Calculated properties

optB88-vdW//rev-vdW-DF2 gives the reaction RhCp(CO)2* + O* → Rh(CO)2* + cyclo[CH(O)CHCHCHCH]* on Rh(100) (remark: the same calculation in rev-vdW-DF2 missed its lab check; an adsorbate's ring lies on the surface, and has nearly left its metal; the path's real top is probably higher; only an estimate, as no saddle converged) an activation barrier from the separately adsorbed reactants of 1.13 eV.